First-principles data

When an F atom (bonded to W, and to Hf of the surface) of intact adsorbed WF6 on fluorinated m-HfO₂(1̄11) slab with 18.3 F atoms per nm² of surface (coverage 0.76 per nm²) is calculated with r2SCAN ΔSCF on r2SCAN+rVV10 geometries (remark: not checked against measurements; the surface is metastable, as it has a lower form; a bond of the surface opens), the core-level F 1s binding-energy shift (relative to F bonded to W in gaseous WF6) is 0.03 eV, the initial-state part of the F 1s shift (relative to F bonded to W in gaseous WF6) is 1.13 eV and the final-state (screening) part of the F 1s shift (relative to F bonded to W in gaseous WF6) is -1.10 eV. We ran r2SCAN+rVV10 on a free-standing Hf₀.₅Zr₀.₅O₂ slab (parent phase: polar orthorhombic Pca21, orientation: (011), cation layers: 8) (polar axis c, Hf and Zr in alternate planes, with 3 × (O added as a peroxide) on each face per 37 Å² cell) (remark: not checked against measurements) and found that its mean cation Bader charge in cation layer 1 (counted from the polarization's positive face) is 2.60 e, its mean cation Bader charge in cation layer 2 (counted from the polarization's positive face) is 2.67 e, its mean cation Bader charge in cation layer 3 (counted from the polarization's positive face) is 2.66 e, its mean cation Bader charge in cation layer 4 (counted from the polarization's positive face) is 2.67 e, its mean cation Bader charge in cation layer 5 (counted from the polarization's positive face) is 2.67 e and its mean cation Bader charge in cation layer 6 (counted from the polarization's positive face) is 2.67 e. We ran LAK on r2SCAN geometries on CdTe (F-43m) with Sb replacing 3.12% of the Te atoms (4.5×10²⁰ cm⁻³) (periodic array of neutral dopants, at the undoped r2SCAN+rVV10 lattice, no spin-orbit coupling) (remark: not checked against measurements; the mass is rough, as the band is strongly mixed) and found that its band velocity relative to the undoped band's (corrected for the array's band folding, at the Fermi surface) is 0.98. When rhenium incorporated on the aluminum sublattice (Re_{Al}) in luzonite Ga₀.₇₅Al₀.₂₅As (space group P4̄3m) (an ordered alloy) is calculated with DFT-HSE06 (remark: spin-orbit coupling matters here, and is left out; less sure for a partly filled d or f shell; a charge may not be stable), the transition level above valence band (0/-1) is 1.66 eV and the transition level below conduction band (0/-1) is 0.01 eV. When iron incorporated on the silicon sublattice (Fe_{Si}) in zincblende SiC (net spin 3 μB at charge +1 and 4 μB at charge 0) is calculated with DFT-HSE06 (remark: such values missed their lab check), the emission width at 0 K (electron capture at charge +1) is 0.36 eV. We ran r2SCAN+rVV10 on a 4-layer stack of GaSe in AbbA BccB AbbA BaaB stacking (sites lettered from the bottom, anions in capitals) and found that its lattice constant (fixed at the lone layer's) is 3.751 Å. We ran PBEsol on rescaled r2SCAN geometries on an extra He atom in amorphous Ti37Al27C36 (in one cell, at the highest saddle of the easiest endless path, with nearby atoms Ti 1.82, Al 2.17, Al 2.36 Å away, without zero-point energy) (remark: not checked against measurements; for H in metallic glasses such barriers are mostly above the measured ones; a learned potential made the glass) and found that its activation energy of permeation (per atom, from He gas) is 2.68 eV and its activation energy of diffusion is 1.42 eV. When the yttrium–carbon complex (Y_{Zr}–C_{O}) in m-ZrO₂ (charge +3, at a 3-fold site of O, C1 symmetry, local vibrational mode: the 2nd highest of 3, mainly a stretch of O-C) is calculated with HSE06 at r2SCAN's lattice (remark: its lab check passed, but had no case like this), the harmonic wavenumber is 1238 cm-1. We ran DFT-r2SCAN on an O atom (bonded to 1 Ga and 3 Zn; 2.46 Å from the defect) at an O vacancy holding two H (charge +2; as one H on metal and a hydroxyl; the missing O was bonded to 2 Ga and 1 Zn; nearest metals Ga at 1.9 Å, Ga at 1.9 Å, Ga at 2.9 Å, Zn at 3.0 Å and Zn at 3.3 Å) in a-GaZnO (Ga:Zn = 1:2) (remark: not checked against measurements; a learned potential made the glass; without the cell's charged background, about 0.2 eV higher per unit of positive charge; with the core hole its sign may differ) and found that its initial-state O 1s binding-energy shift (relative to its element's mean in the defect-free film) is 0.62 eV and its initial-state O 1s binding-energy shift (relative to the same atom without the defect) is 0.17 eV. We ran transition-state theory on r2SCAN+rVV10 with PBEsol's prefactor on a single Mn adatom on Ir(110) (remark: this method missed its lab check on barriers; the slab's magnetism may be an artefact; the prefactor is assumed, and may be tenfold off) and found that its rate per path of exchange with a surface atom (25 °C) is 5.4e-07 s⁻¹, its rate per path of exchange with a surface atom (100 °C) is 0.0031 s⁻¹, its rate per path of exchange with a surface atom (250 °C) is 59 s⁻¹ and its rate per path of exchange with a surface atom (400 °C) is 14000 s⁻¹. When the band of the symmetric N-C stretch of CH3 bonded to N (mixed with the rock of CH3 bonded to N; Si-N stretch of N bonded to two C and Si; one mode per cell) at the reacting site after the step SiMe3(NMe2) → SiMe3* + NMe2* on Si₃N₄(0001) (β phase, clean surface) (1.5 nm² cell) is calculated with r2SCAN+rVV10 (remark: the product may have lower forms), the mean length of the stretching bonds is 1.453 Å, the Cartesian force constant between the bond's two atoms (along the bond) is 20.3 eV/Å² and the share of the named motion in the band is 47 %. We ran DFT-r2SCAN on Na on Sn's site next to interstitial H in α-SnO (space group P4/nmm) (charge 0) (remark: such values missed their lab check) and found that its initial-state O 1s binding-energy shift from the perfect crystal (one atom 1.3 Å from the defect's centre) is 0.45 eV, its initial-state O 1s binding-energy shift from the perfect crystal (one atom 2.3 Å from the defect's centre) is -0.45 eV, its initial-state O 1s binding-energy shift from the perfect crystal (one atom 2.9 Å from the defect's centre) is -0.32 eV, its initial-state O 1s binding-energy shift from the perfect crystal (one atom 3.2 Å from the defect's centre) is -0.48 eV, its initial-state O 1s binding-energy shift from the perfect crystal (one atom 3.7 Å from the defect's centre) is -0.01 eV and its initial-state O 1s binding-energy shift from the perfect crystal (one atom 3.8 Å from the defect's centre) is -0.19 eV. We ran DFT-r2SCAN on an O atom (bonded to 4 Zn; 3.88 Å from the defect) at an O vacancy (charge 0; the missing O was bonded to 1 In and 3 Zn; nearest metals Zn at 1.6 Å, Zn at 2.1 Å, Zn at 2.3 Å, In at 2.6 Å and Zn at 3.3 Å) in a-InZnO (In:Zn = 1:5) (remark: such values missed their lab check; a learned potential made the glass) and found that its quadrupole coupling C_Q of ¹⁷O is -2.94 MHz and its field-gradient asymmetry η is 0.59. We ran ωB97M-V with measured sublimation enthalpies on the reaction Co(acac)2(g) + 6 HCOOH(g) → Co(s) + 16 CO(g) + 13 H2(g) (acac: acetylacetonate) (remark: this method missed its lab check) and found that its reaction enthalpy at 298 K is 13.86 eV. When bromine incorporated on the oxygen sublattice (Br_{O}) in ZnInGaO₄ (space group R3m) (ordered model, (1 Ga + 3 Zn)-coordinated O site, charge +1, no free-carrier scattering, 1e20 defects/cm³, averaged over directions) is calculated with PBEsol (partly with r2SCAN force constants) + T-matrix and Boltzmann transport (remark: the same calculation in r2SCAN missed its lab check on dopants that give free carriers; the defect's scattering is probably a little low; the real, disordered material conducts heat much less well), the lattice thermal conductivity at 200 K is 27.9 W/(m K), the lattice thermal conductivity at 400 K is 12.9 W/(m K) and the lattice thermal conductivity at 600 K is 8.60 W/(m K). When cleavage on the (110) plane of TaAl₃ (space group I4/mmm) (D022 structure, cut between atomic planes 1.36 Å apart, with Al outermost on one side and Ta and Al on the other) is calculated with r2SCAN+rVV10 on r2SCAN geometries (remark: not checked against measurements), the relaxed work of separation (both faces together, in the 1×1 cell) is 4.65 J/m². When the reaction Si-O + NH3 → Si-NH2 + H-O of one molecule with one Si-O bond in borosilicate glass with an atomic ratio B:Si = 4:15 (modeled as Si₃₀B₈O₇₂) (at one 1.61 Å bond picked as typical, with the attacked Si bonded to 4 O, and the leaving O to 2 Si at an angle of 153° to the bond) is calculated with r2SCAN on r2SCAN+rVV10 geometries (remark: the same calculation in r2SCAN+rVV10 missed its lab check on reaction energies; the glass is a bond-switching model), the reaction energy (from the free gas and the empty glass, negative if favourable) is 1.08 eV. When an Al atom (in CH3AlCl; bonded to C and Cl, and to Ge of the surface) of reacted AlMe2Cl (split into CH3AlCl (on Ge and Si) and CH3 (on Si)) on uncovered (100) face of Si₀.₅Ge₀.₅, reconstructed into asymmetric dimers with primitive (2×2) periodicity (coverage 0.82 per nm²) is calculated with r2SCAN+rVV10 (remark: one random arrangement of the alloy; other products may be lower), the bond length Al-C is 1.93 Å, the bond length Al-Cl is 2.24 Å, the bond length Al-Ge (to the surface) is 2.40 Å and the height above the adsorbate-free surface's top heavy atom is 1.0 Å. When the Langmuir–Hinshelwood step HI* + O* → OH* + I* on Co/Si-terminated CoSi₂(110) is calculated with harmonic transition-state theory on RPBE//rev-vdW-DF2, the log10 of the backward rate constant in s⁻¹ (300 °C, per site at unit coverages) is 8.4. When the titanium–sodium complex (Ti_{Mg}–Na_{Mg}) in MgO (charge 0, spin 1/2, about Cs symmetry, nucleus: O with 1 Ti at 2.07 Å and 5 Mg at 2.12 to 2.18 Å, 2.07 Å from the atom with the most spin) is calculated with DD-PBE0 on HSE06 geometries, the isotropic ¹⁷O hyperfine coupling a is 1.80 MHz, the axial ¹⁷O hyperfine coupling b (A∥ = a + 2b) is 0.36 MHz, the quadrupole coupling eQVzz/h of ¹⁷O is -0.43 MHz and the net spin on the atom (in its Voronoi cell) is -0.001 electrons. When an O atom (bonded to 2 In and 1 Ga; 3.61 Å from the defect) at an O vacancy holding one H (charge +1; as H on metal; the missing O was bonded to 3 In; nearest metals In at 1.9 Å, In at 2.1 Å, In at 2.3 Å, In at 3.1 Å and Ga at 3.3 Å) in amorphous In-Ga-Zn oxide (In:Ga:Zn = 2:1:1) is calculated with HSE06 on r2SCAN geometries (remark: such values missed their lab check; a learned potential made the glass), the quadrupole coupling C_Q of ¹⁷O is 5.85 MHz. When gaseous P(NH2)(OtBu)2 (name: aminobis(tert-butoxy)phosphine) is calculated with binary-encounter-Bethe (BEB) theory on G0W0 levels//ωB97X-D3(BJ) (remark: not checked against measurements), the total electron-impact ionization cross section at 10 eV is 0.254 Å², the total electron-impact ionization cross section at 12 eV is 1.09 Å², the total electron-impact ionization cross section at 15 eV is 4.10 Å², the total electron-impact ionization cross section at 20 eV is 11.3 Å², the total electron-impact ionization cross section at 30 eV is 22.1 Å² and the total electron-impact ionization cross section at 50 eV is 31.1 Å². When a lead adatom on rhodium (111) is calculated with transition-state theory on r2SCAN+rVV10 with PBEsol's prefactor (remark: this method missed its lab check on barriers; the slab's magnetism may be an artefact; only a scale, as the barrier is under 3 kT), the rate per path of hopping in the easiest direction (100 °C) is 5.3e+10 s⁻¹, the rate per path of hopping in the easiest direction (250 °C) is 1.2e+11 s⁻¹ and the rate per path of hopping in the easiest direction (400 °C) is 1.9e+11 s⁻¹. We ran DFT-r2SCAN on a Ga atom (with a share of the trapped electrons; neighbours O at 1.90, 1.91 and 1.96 Å; nearest metal Zn at 2.43 Å; 1.75 Å from the defect) at an O vacancy with one H 3.9 Å away (charge -1; as H on metal; the missing O was bonded to 2 Ga and 1 Zn; the metals nearest to the vacant site are Zn at 1.2 Å, Ga at 1.8 Å, Ga at 2.2 Å, Zn at 3.1 Å and Zn at 3.6 Å) in amorphous In-Ga-Zn oxide (In:Ga:Zn = 1:3:2) (remark: a learned potential made the glass; metals trap two of the electrons, and in HSE06 such forms are almost never as stable as charge +1; includes a lasting rearrangement of the glass) and found that its gain of s electrons in the atom's sphere (relative to the same atom without the defect) is 0.13. We ran ωB97M-V//ωB97X-D3(BJ) on the gas-phase dissociative electron attachment e⁻ + Pt(CO)3(NMe3) → Pt(CO)3⁻ + NMe3 (remark: not checked against measurements) and found that its thermochemical threshold energy at 0 K is -0.74 eV. We ran DFT-r2SCAN on phosphorus diffusing interstitially in TiN (space group Fm3̄m) (at rest P takes a site of N and pushes that atom out, at the highest saddle for diffusion in three dimensions, P next to 2 N and 2 Ti) and found that its vibrational energy ħω of P in the fixed host (lower of two modes across the path) is 35 meV and its vibrational energy ħω of P in the fixed host (higher of two modes across the path) is 88 meV. We ran DD-PBE0 on HSE06 geometries on interstitial Mo in alpha-Al2O3 (space group R-3c) (charge +1, spin 1/2, about Ci symmetry, nucleus: Mo with 6 O at 2.12 to 2.14 Å and 2 Al at 2.26 Å, part of the defect and with the most spin) (remark: transition-metal guests' couplings missed their lab check; the orbital term is left out, and may be large) and found that its isotropic ⁹⁵Mo hyperfine coupling a is 111 MHz and its axial ⁹⁵Mo hyperfine coupling b (A∥ = a + 2b) is -22.7 MHz. When an O atom (bonded to 1 In and 2 Ga; 3.62 Å from the defect) at an O vacancy holding two H (charge 0; as two H on metals; the missing O was bonded to 3 Ga; nearest metals Ga at 1.9 Å, Ga at 1.9 Å, Ga at 2.1 Å, Ga at 3.1 Å and Ga at 3.6 Å) in amorphous In-Ga oxide (In:Ga = 1:5) is calculated with DFT-r2SCAN (remark: such values missed their lab check; a learned potential made the glass), the quadrupole coupling C_Q of ¹⁷O is 6.26 MHz and the field-gradient asymmetry η is 0.38. We ran HSE06 band edges on the r2SCAN+rVV10 line-up on the Ni(001)/Pca2_1-Hf₀.₅Zr₀.₅O₂(001)/Ni(001) junction in short circuit (10 cation planes thick, ordered alloy, fcc Ni strained to fit the film, abrupt single-domain model, polarization counted from cubic fluorite) (remark: this method missed its lab check) and found that its electron barrier (interface that the polarization points away from) is 2.36 eV, its electron barrier (interface that the polarization points toward) is 2.83 eV, its hole barrier (interface that the polarization points away from) is 3.40 eV and its hole barrier (interface that the polarization points toward) is 2.92 eV. We ran ωB97M-V//ωB97X-D3(BJ) on the reaction of Nb(CH₃)₃Cl₂ with HCOOH to form Nb(HCOO)(CH₃)₂Cl₂ and CH₄ in the gas phase and found that its Eckart tunneling factor at the highest transition state (100 °C) is 1.6, its Eckart tunneling factor at the highest transition state (200 °C) is 1.3, its Eckart tunneling factor at the highest transition state (300 °C) is 1.2 and its Eckart tunneling factor at the highest transition state (400 °C) is 1.2. When an O atom (bonded to 3 In; 3.43 Å from the defect) at an O vacancy (charge +2; the missing O was bonded to 3 In; nearest metals In at 2.2 Å, In at 2.3 Å, In at 2.4 Å, In at 3.1 Å and In at 3.2 Å) in amorphous In₂O₃ (a-In₂O₃) is calculated with LAK on r2SCAN geometries (remark: such values missed their lab check; a learned potential made the glass), the quadrupole coupling C_Q of ¹⁷O is 4.26 MHz. When (Y, Li) co-doped anatase TiO₂ (1 Y_Ti + 1 Li_i in 16 f.u.) (lowest arrangement found, stress-free, space group P1, the ideal anatase cell's axes a ≤ b, single domain at 0 K and fixed strain) is calculated with DFT (LDA) (remark: the same calculation in r2SCAN+rVV10 missed its lab check; the cell is polar, so this may be a frozen ferroelectric's response), the mean static permittivity is 55.7, the static permittivity along a is 58.1, the static permittivity along b is 82.3 and the static permittivity along c is 26.7.